Simulation summary

Q: What does r²SCAN on HSE06 geometries give for Os substituting for Ga in GaInO₄Zn (#10) (Ga and Zn ordered in rows, charge 0, spin 3/2, about Cs symmetry, nucleus: Os with 5 O at 1.95 to 2.22 Å, part of the defect and with the most spin) (remark: transition-metal guests' couplings missed their lab check; the orbital term is left out, and may be large; the isotropic part lacks core polarization; in a test radical the isotropic part was over 25% off the all-electron value)?
A: The ¹⁸⁹Os hyperfine anisotropy (A∥ − A_iso)/2 is -27.2 MHz.